| formula | system | theory | remark | result |
|---|---|---|---|---|
| Cl_i defect in amorphous In-Zn oxide, cation ratio In:Zn = 1:2 | mean of the values at the individual sites | HISS | a learned potential made the glass; not checked against measurements; a lower hop is often missed; one hop doesn't show how mobile it is; the sites that gave a value needn't be typical | lowest single-hop barrier (charge -1, Cl moves to another place) 1.02 eV |
| O vacancy occupied by a single H atom in a-SnO2 | mean of the values at the individual sites | DD-PBE0 | a learned potential made the glass; not checked against measurements; in r2SCAN it would probably ionise first at some sites | lowest single-hop barrier (charge +1, from H on metal to a hydroxyl) 0.86 eV; lowest single-hop barrier (charge +1, H moves among the metals) 1.59 eV |
| amorphous In-Zn-O (In:Zn = 1:5) containing one interstitial N2 molecule | averaged over sites lining the voids | r2SCAN meta-GGA | a learned potential made the glass; not checked against measurements; a lower hop is often missed; one hop doesn't show how mobile it is | lowest single-hop barrier (charge 0, N2 moves to another place) 1.51 eV |
| F on O's site in amorphous In-Ga-Zn oxide (In:Ga:Zn = 2:3:1) | mean over sites | HSE06 (relaxed in HSE06) | a learned potential made the glass; not checked against measurements; a lower hop is often missed; one hop doesn't show how mobile it is | lowest single-hop barrier (charge +1, F moves to another place) 1.57 eV |
| Cl on O's site in amorphous InGaZnO4 of low density (5.53 g/cm³) | mean over sites | HISS | a learned potential made the glass; not checked against measurements; a lower hop is often missed; one hop doesn't show how mobile it is; the sites that gave a value needn't be typical | lowest single-hop barrier (charge +1, Cl moves to another place) 1.08 eV |
| interstitial O in amorphous In-Ga-Zn-O with an In:Ga:Zn atomic ratio of 2:1:2 | mean of the values at the individual sites | r2SCAN meta-GGA | a learned potential made the glass; not checked against measurements; it may sooner change its charge at most sites; a lower hop is often missed | lowest single-hop barrier (charge 0, the O-O bond passes to another pair of O) 1.05 eV |
| interstitial Cl in amorphous In-Ga-Zn-O with an In:Ga:Zn atomic ratio of 1:2:1 | mean of the values at the individual sites | HSE06 (relaxed in HSE06) | a learned potential made the glass; not checked against measurements; a lower hop is often missed; one hop doesn't show how mobile it is | lowest single-hop barrier (charge -1, Cl moves to another place) 1.31 eV |
| interstitial F in amorphous In-Zn oxide (In:Zn = 1:3) | mean over sites | HSE06 (relaxed in HSE06) | a learned potential made the glass; not checked against measurements; a lower hop is often missed; one hop doesn't show how mobile it is | lowest single-hop barrier (charge -1, F moves to another place) 0.80 eV |
| an O vacancy in amorphous In-Al oxide (In:Al = 2:1) | mean over 3 sites with 3 In around the O site | HSE06 hybrid DFT | a learned potential made the glass; not checked against measurements | lowest single-hop barrier (charge +2, the vacancy moves) 0.59 eV |
| interstitial O in amorphous In-Ga-Zn-O with an In:Ga:Zn atomic ratio of 1:1:2 | mean over 3 sites with 1 In + 1 Ga + 1 Zn around the defect's anion | HSE06 hybrid DFT | a learned potential made the glass; not checked against measurements; it may sooner change its charge at some sites; a lower hop is often missed | lowest single-hop barrier (charge -2, the spare oxide ion moves on) 0.85 eV |
| interstitial H in amorphous In-Mg-Zn-O with an In:Mg:Zn atomic ratio of 3:1:2 | mean of the values at the individual sites | DD-PBE0 | a learned potential made the glass; not checked against measurements; in r2SCAN it would probably ionise first at some sites | lowest single-hop barrier (charge -1, H moves among the metals) 0.74 eV |
| O2 as a molecular interstitial in an amorphous Ga2O3 matrix | averaged over sites lining the voids | r2SCAN meta-GGA | a learned potential made the glass; not checked against measurements; only 4 of 8 sites gave a value; it may sooner change its charge at most sites; a lower hop is often missed; one hop doesn't show how mobile it is; the sites that gave a value needn't be typical | lowest single-hop barrier (charge 0, O2 moves to another place) 2.61 eV |
| amorphous In-Ga-O (In:Ga = 2:1) containing one interstitial N2 molecule | averaged over sites lining the voids | r2SCAN meta-GGA | a learned potential made the glass; not checked against measurements; a lower hop is often missed; one hop doesn't show how mobile it is | lowest single-hop barrier (charge 0, N2 moves to another place) 2.13 eV |
| F_i defect in amorphous In-Zn oxide, cation ratio In:Zn = 2:1 | mean over 3 sites with 2 In + 1 Zn around the defect's anion | HSE06 hybrid DFT | a learned potential made the glass; not checked against measurements; a lower hop is often missed; one hop doesn't show how mobile it is | lowest single-hop barrier (charge -1, F moves to another place) 1.07 eV |
| interstitial O in amorphous In-Ga-Zn-O with an In:Ga:Zn atomic ratio of 3:2:1 | mean over 4 sites with 2 In + 1 Ga around the defect's anion | HSE06 hybrid DFT | a learned potential made the glass; not checked against measurements; it may sooner change its charge at some sites; a lower hop is often missed | lowest single-hop barrier (charge -2, the spare oxide ion moves on) 0.72 eV |
| Cl_O defect in a-Ga-Zn-O (Ga/Zn = 1/2) | mean of the values at the individual sites | DD-PBE0 | a learned potential made the glass; not checked against measurements; a lower hop is often missed; one hop doesn't show how mobile it is | lowest single-hop barrier (charge +1, Cl moves to another place) 1.92 eV |
| interstitial Cl in amorphous In2O3 | mean over sites | HISS | a learned potential made the glass; not checked against measurements; a lower hop is often missed; one hop doesn't show how mobile it is | lowest single-hop barrier (charge -1, Cl moves to another place) 1.86 eV |
| interstitial F in amorphous Ga-Zn oxide (Ga:Zn = 2:1) | mean over sites | r2SCAN meta-GGA | a learned potential made the glass; not checked against measurements; a lower hop is often missed; one hop doesn't show how mobile it is | lowest single-hop barrier (charge -1, F moves to another place) 0.70 eV |
| interstitial H in amorphous In-Ge oxide (In:Ge = 5:1) | mean over 13 sites with 3 In around the hydroxyl's O | HSE06 hybrid DFT | a learned potential made the glass; not checked against measurements | lowest single-hop barrier (charge +1, the proton moves to another O) 0.75 eV |
| an O vacancy in amorphous In-Ga-Sn-Zn oxide (In:Ga:Sn:Zn = 2:1:1:2) | mean over sites | HSE06 hybrid DFT | a learned potential made the glass; not checked against measurements | lowest single-hop barrier (charge +2, the vacancy moves) 0.59 eV |
| two H at a single O vacancy site in amorphous In Ga Zn oxide with In, Ga and Zn in the atomic ratio 3:1:2 | mean of the values at the individual sites | HSE06 hybrid DFT | a learned potential made the glass; not checked against measurements | lowest single-hop barrier (charge 0, H moves among the metals) 0.62 eV |
| H_i defect in amorphous In-Sn oxide, cation ratio In:Sn = 9:1 | mean of the values at the individual sites | DD-PBE0 | a learned potential made the glass; not checked against measurements; in r2SCAN it would probably ionise first at some sites; a larger cell would probably lower r2SCAN's barrier at some sites | lowest single-hop barrier (charge -1, H moves among the metals) 0.75 eV |